solid solution of 40 mol% AlSb in GaSb, Zn-doped at a level of 10^18.9 cm⁻³, grown under hydrogen (10^−3 bar, 520 °C, anion share 0.5) and thermally annealed at 350 °C by VASP (PBEsol) => log10 of the hole concentration in cm⁻³ 18.90, log10 of the compensating charge density in e/cm³ 13.14, log₁₀ solid solubility (cm⁻³) 20.44, supersaturation expressed as a chemical potential difference -0.490 eV
Na-doped SnS (10^16.3 cm⁻³) grown at 400 °C with an anion share of 1 by our DFT code (r2SCAN) => log10 of the hole concentration in cm⁻³ 19.78, acceptor ionisation energy 0.00141 eV, supersaturation expressed as a chemical potential difference -0.657 eV